First-principles data

Task: estimate the TASK result for ZrMo2 Laves phase (remark: not checked against measurements).
Answer: ballistic-limit conductance per cross-sectional area, current crossing the (001) plane 0.621 ×10¹⁵ S/m², ballistic-limit conductance per cross-sectional area, current crossing the (110) plane 0.626 ×10¹⁵ S/m², ballistic-limit conductance per cross-sectional area, current crossing the (111) plane 0.609 ×10¹⁵ S/m² and average Sharvin conductance per unit area over all plane orientations 0.624 ×10¹⁵ S/m²

Task: estimate the r2SCAN with spin–orbit coupling result for MnP-type RhSi (r2SCAN-optimized geometry with lattice parameters b < a < c).
Answer: ballistic-limit conductance per cross-sectional area, current crossing the (111) plane 0.315 ×10¹⁵ S/m²

Task: estimate the LAK result for Hf3Ge2 (P4/mbm) (r2SCAN structure).
Answer: ballistic-limit conductance per cross-sectional area, current crossing the (001) plane 0.501 ×10¹⁵ S/m², ballistic-limit conductance per cross-sectional area, current crossing the (100) plane 0.427 ×10¹⁵ S/m², ballistic-limit conductance per cross-sectional area, current crossing the (110) plane 0.400 ×10¹⁵ S/m², ballistic-limit conductance per cross-sectional area, current crossing the (101) plane 0.501 ×10¹⁵ S/m² and ballistic-limit conductance per cross-sectional area, current crossing the (111) plane 0.489 ×10¹⁵ S/m²

Task: estimate the HSE result for CaPdSn (Pnma) (r2SCAN structure, axes b < a < c).
Answer: ballistic-limit conductance per cross-sectional area, current crossing the (111) plane 0.380 ×10¹⁵ S/m²

Q: What does r2SCAN with spin–orbit coupling give for ZrTi2O (Cmmm, #65) (r2SCAN-optimized geometry with lattice parameters c < a < b)?
A: The ballistic-limit conductance per cross-sectional area, current crossing the (001) plane is 0.360 ×10¹⁵ S/m², the ballistic-limit conductance per cross-sectional area, current crossing the (100) plane is 0.593 ×10¹⁵ S/m², the ballistic-limit conductance per cross-sectional area, current crossing the (010) plane is 0.525 ×10¹⁵ S/m², the ballistic-limit conductance per cross-sectional area, current crossing the (110) plane is 0.579 ×10¹⁵ S/m², the ballistic-limit conductance per cross-sectional area, current crossing the (101) plane is 0.468 ×10¹⁵ S/m² and the ballistic-limit conductance per cross-sectional area, current crossing the (011) plane is 0.398 ×10¹⁵ S/m².

Q: What does LAK give for SrAu2Ga2 (P4/nmm, #129) (relaxed using the r2SCAN functional)?
A: The ballistic-limit conductance per cross-sectional area, current crossing the (001) plane is 0.295 ×10¹⁵ S/m², the ballistic-limit conductance per cross-sectional area, current crossing the (100) plane is 0.636 ×10¹⁵ S/m², the ballistic-limit conductance per cross-sectional area, current crossing the (110) plane is 0.597 ×10¹⁵ S/m², the ballistic-limit conductance per cross-sectional area, current crossing the (101) plane is 0.608 ×10¹⁵ S/m² and the ballistic-limit conductance per cross-sectional area, current crossing the (111) plane is 0.584 ×10¹⁵ S/m².

Q: What does LAK give for La3Pt4Zn4 (Immm, #71) (relaxed using the r2SCAN functional, a the shortest axis and c the longest)?
A: The ballistic-limit conductance per cross-sectional area, current crossing the (001) plane is 0.299 ×10¹⁵ S/m², the ballistic-limit conductance per cross-sectional area, current crossing the (100) plane is 0.484 ×10¹⁵ S/m², the ballistic-limit conductance per cross-sectional area, current crossing the (010) plane is 0.396 ×10¹⁵ S/m², the ballistic-limit conductance per cross-sectional area, current crossing the (110) plane is 0.482 ×10¹⁵ S/m², the ballistic-limit conductance per cross-sectional area, current crossing the (101) plane is 0.476 ×10¹⁵ S/m² and the ballistic-limit conductance per cross-sectional area, current crossing the (011) plane is 0.374 ×10¹⁵ S/m².

Task: estimate the HSE result for D024 HfPd3 (P63/mmc) (r2SCAN structure).
Answer: ballistic-limit conductance per cross-sectional area, current crossing the (0001) plane 0.259 ×10¹⁵ S/m², ballistic-limit conductance per cross-sectional area, current crossing the (10-10) plane 0.185 ×10¹⁵ S/m², ballistic-limit conductance per cross-sectional area, current crossing the (11-20) plane 0.182 ×10¹⁵ S/m² and ballistic-limit conductance per cross-sectional area, current crossing the (10-11) plane 0.194 ×10¹⁵ S/m²

Task: estimate the r²SCAN result for ScPtIn (P-62m, #189) (relaxed using the r2SCAN functional).
Answer: ballistic-limit conductance per cross-sectional area, current crossing the (0001) plane 0.615 ×10¹⁵ S/m², ballistic-limit conductance per cross-sectional area, current crossing the (10-10) plane 0.370 ×10¹⁵ S/m², ballistic-limit conductance per cross-sectional area, current crossing the (11-20) plane 0.366 ×10¹⁵ S/m² and ballistic-limit conductance per cross-sectional area, current crossing the (10-11) plane 0.611 ×10¹⁵ S/m²

Task: estimate the r²SCAN result for YAl2Si2 (P-3m1, #164) (relaxed using the r2SCAN functional).
Answer: ballistic-limit conductance per cross-sectional area, current crossing the (0001) plane 0.146 ×10¹⁵ S/m², ballistic-limit conductance per cross-sectional area, current crossing the (10-10) plane 0.522 ×10¹⁵ S/m², ballistic-limit conductance per cross-sectional area, current crossing the (11-20) plane 0.528 ×10¹⁵ S/m² and ballistic-limit conductance per cross-sectional area, current crossing the (10-11) plane 0.464 ×10¹⁵ S/m²

Q: What does GGA-PBEsol give for LuCoC2 (Amm2, #38) (relaxed using the r2SCAN functional, a the shortest axis and c the longest)?
A: The ballistic-limit conductance per cross-sectional area, current crossing the (001) plane is 0.319 ×10¹⁵ S/m², the ballistic-limit conductance per cross-sectional area, current crossing the (100) plane is 0.502 ×10¹⁵ S/m², the ballistic-limit conductance per cross-sectional area, current crossing the (010) plane is 0.282 ×10¹⁵ S/m², the ballistic-limit conductance per cross-sectional area, current crossing the (110) plane is 0.443 ×10¹⁵ S/m², the ballistic-limit conductance per cross-sectional area, current crossing the (101) plane is 0.471 ×10¹⁵ S/m² and the ballistic-limit conductance per cross-sectional area, current crossing the (011) plane is 0.336 ×10¹⁵ S/m².

Task: estimate the HSE result for LuNiC2 (Amm2, #38) (relaxed using the r2SCAN functional, a the shortest axis and c the longest) (remark: the lattice has imaginary phonons at 295 K in one or more functionals).
Answer: ballistic-limit conductance per cross-sectional area, current crossing the (111) plane 0.430 ×10¹⁵ S/m²

Task: estimate the GGA-PBEsol result for LaPd (Cmcm, #63) (r²SCAN geometry, a < c < b setting).
Answer: ballistic-limit conductance per cross-sectional area, current crossing the (111) plane 0.645 ×10¹⁵ S/m²

Q: What does GGA-PBEsol give for MoGe2 (Pnma, #62) (r2SCAN-optimized geometry with lattice parameters b < a < c)?
A: The ballistic-limit conductance per cross-sectional area, current crossing the (001) plane is 0.0928 ×10¹⁵ S/m², the ballistic-limit conductance per cross-sectional area, current crossing the (100) plane is 0.0875 ×10¹⁵ S/m², the ballistic-limit conductance per cross-sectional area, current crossing the (010) plane is 0.105 ×10¹⁵ S/m², the ballistic-limit conductance per cross-sectional area, current crossing the (110) plane is 0.103 ×10¹⁵ S/m², the ballistic-limit conductance per cross-sectional area, current crossing the (101) plane is 0.0930 ×10¹⁵ S/m² and the ballistic-limit conductance per cross-sectional area, current crossing the (011) plane is 0.106 ×10¹⁵ S/m².

Q: What does r²SCAN give for CaCu4Al8 (I4/mmm, #139) (relaxed using the r2SCAN functional)?
A: The ballistic-limit conductance per cross-sectional area, current crossing the (001) plane is 0.383 ×10¹⁵ S/m², the ballistic-limit conductance per cross-sectional area, current crossing the (100) plane is 0.373 ×10¹⁵ S/m², the ballistic-limit conductance per cross-sectional area, current crossing the (110) plane is 0.406 ×10¹⁵ S/m², the ballistic-limit conductance per cross-sectional area, current crossing the (101) plane is 0.394 ×10¹⁵ S/m² and the ballistic-limit conductance per cross-sectional area, current crossing the (111) plane is 0.407 ×10¹⁵ S/m².

Task: estimate the r2SCAN with spin–orbit coupling result for gamma-MoNi3 (r²SCAN geometry, a < c < b setting).
Answer: ballistic-limit conductance per cross-sectional area, current crossing the (001) plane 0.387 ×10¹⁵ S/m², ballistic-limit conductance per cross-sectional area, current crossing the (100) plane 0.457 ×10¹⁵ S/m², ballistic-limit conductance per cross-sectional area, current crossing the (010) plane 1.17 ×10¹⁵ S/m², ballistic-limit conductance per cross-sectional area, current crossing the (110) plane 0.808 ×10¹⁵ S/m², ballistic-limit conductance per cross-sectional area, current crossing the (101) plane 0.450 ×10¹⁵ S/m² and ballistic-limit conductance per cross-sectional area, current crossing the (011) plane 0.810 ×10¹⁵ S/m²

Q: What does r²SCAN give for Li4RhH4 (I4/m, #87) (relaxed using the r2SCAN functional)?
A: The ballistic-limit conductance per cross-sectional area, current crossing the (001) plane is 0.422 ×10¹⁵ S/m², the ballistic-limit conductance per cross-sectional area, current crossing the (100) plane is 0.320 ×10¹⁵ S/m², the ballistic-limit conductance per cross-sectional area, current crossing the (110) plane is 0.310 ×10¹⁵ S/m², the ballistic-limit conductance per cross-sectional area, current crossing the (101) plane is 0.418 ×10¹⁵ S/m² and the ballistic-limit conductance per cross-sectional area, current crossing the (111) plane is 0.404 ×10¹⁵ S/m².

Q: What does r2SCAN with spin–orbit coupling give for rock-salt ScBi (Fm-3m, #225) (relaxed using the r2SCAN functional) (remark: without dispersion, so weakly bound layers or chains may lie too far apart)?
A: The ballistic-limit conductance per cross-sectional area, current crossing the (001) plane is 0.155 ×10¹⁵ S/m², the ballistic-limit conductance per cross-sectional area, current crossing the (110) plane is 0.159 ×10¹⁵ S/m² and the ballistic-limit conductance per cross-sectional area, current crossing the (111) plane is 0.163 ×10¹⁵ S/m².

Task: estimate the GGA-PBEsol result for CrB-type VB (Cmcm) (r2SCAN structure, axes c < a < b).
Answer: ballistic-limit conductance per cross-sectional area, current crossing the (001) plane 0.630 ×10¹⁵ S/m², ballistic-limit conductance per cross-sectional area, current crossing the (100) plane 0.493 ×10¹⁵ S/m², ballistic-limit conductance per cross-sectional area, current crossing the (010) plane 0.629 ×10¹⁵ S/m², ballistic-limit conductance per cross-sectional area, current crossing the (110) plane 0.513 ×10¹⁵ S/m², ballistic-limit conductance per cross-sectional area, current crossing the (101) plane 0.555 ×10¹⁵ S/m² and ballistic-limit conductance per cross-sectional area, current crossing the (011) plane 0.631 ×10¹⁵ S/m²

Q: What does r²SCAN give for RuB2 (Pmmn, #59) (r²SCAN geometry, a < c < b setting)?
A: The ballistic-limit conductance per cross-sectional area, current crossing the (001) plane is 0.307 ×10¹⁵ S/m², the ballistic-limit conductance per cross-sectional area, current crossing the (100) plane is 0.322 ×10¹⁵ S/m², the ballistic-limit conductance per cross-sectional area, current crossing the (010) plane is 0.479 ×10¹⁵ S/m², the ballistic-limit conductance per cross-sectional area, current crossing the (110) plane is 0.352 ×10¹⁵ S/m², the ballistic-limit conductance per cross-sectional area, current crossing the (101) plane is 0.330 ×10¹⁵ S/m² and the ballistic-limit conductance per cross-sectional area, current crossing the (011) plane is 0.405 ×10¹⁵ S/m².

Task: estimate the r²SCAN result for LaIr2Si2 (P4/nmm, #129) (relaxed using the r2SCAN functional).
Answer: ballistic-limit conductance per cross-sectional area, current crossing the (001) plane 0.234 ×10¹⁵ S/m², ballistic-limit conductance per cross-sectional area, current crossing the (100) plane 0.575 ×10¹⁵ S/m², ballistic-limit conductance per cross-sectional area, current crossing the (110) plane 0.574 ×10¹⁵ S/m², ballistic-limit conductance per cross-sectional area, current crossing the (101) plane 0.554 ×10¹⁵ S/m² and ballistic-limit conductance per cross-sectional area, current crossing the (111) plane 0.560 ×10¹⁵ S/m²

Q: What does GGA-PBEsol give for LuNiGe3 (Cmmm, #65) (r2SCAN-optimized geometry with lattice parameters c < a < b)?
A: The ballistic-limit conductance per cross-sectional area, current crossing the (001) plane is 0.449 ×10¹⁵ S/m², the ballistic-limit conductance per cross-sectional area, current crossing the (100) plane is 0.469 ×10¹⁵ S/m², the ballistic-limit conductance per cross-sectional area, current crossing the (010) plane is 0.216 ×10¹⁵ S/m², the ballistic-limit conductance per cross-sectional area, current crossing the (110) plane is 0.462 ×10¹⁵ S/m², the ballistic-limit conductance per cross-sectional area, current crossing the (101) plane is 0.432 ×10¹⁵ S/m² and the ballistic-limit conductance per cross-sectional area, current crossing the (011) plane is 0.443 ×10¹⁵ S/m².

Task: estimate the LAK result for Ba2Bi3 (Immm, #71) (relaxed using the r2SCAN functional, a the shortest axis and c the longest) (remark: without dispersion, so weakly bound layers or chains may lie too far apart).
Answer: ballistic-limit conductance per cross-sectional area, current crossing the (001) plane 0.0698 ×10¹⁵ S/m², ballistic-limit conductance per cross-sectional area, current crossing the (100) plane 0.214 ×10¹⁵ S/m², ballistic-limit conductance per cross-sectional area, current crossing the (010) plane 0.448 ×10¹⁵ S/m², ballistic-limit conductance per cross-sectional area, current crossing the (110) plane 0.309 ×10¹⁵ S/m², ballistic-limit conductance per cross-sectional area, current crossing the (101) plane 0.199 ×10¹⁵ S/m² and ballistic-limit conductance per cross-sectional area, current crossing the (011) plane 0.362 ×10¹⁵ S/m²

Task: estimate the GGA-PBEsol result for BaCuBi (P63/mmc, #194) (relaxed using the r2SCAN functional) (remark: without dispersion, so weakly bound layers or chains may lie too far apart; its Fermi surface is small, so slight doping could change this greatly; it has a gap, or nearly one, in some functional, so may be no metal).
Answer: ballistic-limit conductance per cross-sectional area, current crossing the (0001) plane 0.0190 ×10¹⁵ S/m², ballistic-limit conductance per cross-sectional area, current crossing the (10-10) plane 0.0318 ×10¹⁵ S/m², ballistic-limit conductance per cross-sectional area, current crossing the (11-20) plane 0.0322 ×10¹⁵ S/m² and ballistic-limit conductance per cross-sectional area, current crossing the (10-11) plane 0.0304 ×10¹⁵ S/m²

Task: estimate the r2SCAN with spin–orbit coupling result for SrHg2 (P6/mmm, #191) (relaxed using the r2SCAN functional) (remark: the lattice has imaginary phonons at 295 K in one or more functionals).
Answer: ballistic-limit conductance per cross-sectional area, current crossing the (0001) plane 0.367 ×10¹⁵ S/m², ballistic-limit conductance per cross-sectional area, current crossing the (10-10) plane 0.401 ×10¹⁵ S/m², ballistic-limit conductance per cross-sectional area, current crossing the (11-20) plane 0.392 ×10¹⁵ S/m² and ballistic-limit conductance per cross-sectional area, current crossing the (10-11) plane 0.436 ×10¹⁵ S/m²

Task: estimate the GGA-PBEsol result for NaPt3B (P6/mmm) (r2SCAN structure).
Answer: ballistic-limit conductance per cross-sectional area, current crossing the (0001) plane 0.575 ×10¹⁵ S/m², ballistic-limit conductance per cross-sectional area, current crossing the (10-10) plane 0.521 ×10¹⁵ S/m², ballistic-limit conductance per cross-sectional area, current crossing the (11-20) plane 0.546 ×10¹⁵ S/m² and ballistic-limit conductance per cross-sectional area, current crossing the (10-11) plane 0.603 ×10¹⁵ S/m²

Q: What does r²SCAN give for SnP (I4mm, #107) (remark: not checked against measurements)?
A: The ballistic-limit conductance per cross-sectional area, current crossing the (001) plane is 0.220 ×10¹⁵ S/m², the ballistic-limit conductance per cross-sectional area, current crossing the (100) plane is 0.775 ×10¹⁵ S/m², the ballistic-limit conductance per cross-sectional area, current crossing the (110) plane is 0.672 ×10¹⁵ S/m², the ballistic-limit conductance per cross-sectional area, current crossing the (101) plane is 0.660 ×10¹⁵ S/m², the ballistic-limit conductance per cross-sectional area, current crossing the (111) plane is 0.627 ×10¹⁵ S/m² and the average Sharvin conductance per unit area over all plane orientations is 0.593 ×10¹⁵ S/m².

Q: What does GGA-PBEsol give for PdSbTe (P213, #198) (relaxed using the r2SCAN functional)?
A: The ballistic-limit conductance per cross-sectional area, current crossing the (001) plane is 0.400 ×10¹⁵ S/m², the ballistic-limit conductance per cross-sectional area, current crossing the (110) plane is 0.365 ×10¹⁵ S/m² and the ballistic-limit conductance per cross-sectional area, current crossing the (111) plane is 0.370 ×10¹⁵ S/m².

Task: estimate the r2SCAN with spin–orbit coupling result for hcp Ti (remark: not checked against measurements; the lattice has imaginary phonons at 295 K in one or more functionals).
Answer: ballistic-limit conductance per cross-sectional area, current crossing the (0001) plane 0.681 ×10¹⁵ S/m², ballistic-limit conductance per cross-sectional area, current crossing the (10-10) plane 0.593 ×10¹⁵ S/m², ballistic-limit conductance per cross-sectional area, current crossing the (11-20) plane 0.609 ×10¹⁵ S/m², ballistic-limit conductance per cross-sectional area, current crossing the (10-11) plane 0.618 ×10¹⁵ S/m² and average Sharvin conductance per unit area over all plane orientations 0.629 ×10¹⁵ S/m²

Q: What does r2SCAN with spin–orbit coupling give for LuRuB2 (Pnma, #62) (r2SCAN-optimized geometry with lattice parameters b < a < c)?
A: The ballistic-limit conductance per cross-sectional area, current crossing the (111) plane is 0.317 ×10¹⁵ S/m².

Task: estimate the HSE result for YNiIn2 (Cmcm, #63) (r²SCAN geometry, a < c < b setting).
Answer: ballistic-limit conductance per cross-sectional area, current crossing the (001) plane 0.325 ×10¹⁵ S/m², ballistic-limit conductance per cross-sectional area, current crossing the (100) plane 0.459 ×10¹⁵ S/m², ballistic-limit conductance per cross-sectional area, current crossing the (010) plane 0.331 ×10¹⁵ S/m², ballistic-limit conductance per cross-sectional area, current crossing the (110) plane 0.450 ×10¹⁵ S/m², ballistic-limit conductance per cross-sectional area, current crossing the (101) plane 0.431 ×10¹⁵ S/m² and ballistic-limit conductance per cross-sectional area, current crossing the (011) plane 0.360 ×10¹⁵ S/m²

Q: What does r2SCAN with spin–orbit coupling give for Ni2ZrAl (Fm-3m) (r2SCAN structure) (remark: the lattice has imaginary phonons at 295 K in one or more functionals)?
A: The ballistic-limit conductance per cross-sectional area, current crossing the (001) plane is 0.689 ×10¹⁵ S/m², the ballistic-limit conductance per cross-sectional area, current crossing the (110) plane is 0.771 ×10¹⁵ S/m² and the ballistic-limit conductance per cross-sectional area, current crossing the (111) plane is 0.834 ×10¹⁵ S/m².